First-principles data

crystal & space group & case & functional & reflectance R at λ = 589 nm [%] & index of refraction n for 589 nm light & extinction coefficient at 589 nm & index of refraction n for 193 nm light & extinction coefficient at 193 nm \\
\hline
Ti4AgAl5 & P4/mmm & +0.8% uniaxial strain along [001] & DFT (PBEsol) & 52.63 & 3.311 & 3.062 & 1.289 & 2.622 \\
MgHf3C & Pm-3m & - & MS-PBEl & 44.15 & 3.445 & 2.217 & 2.323 & 1.835 \\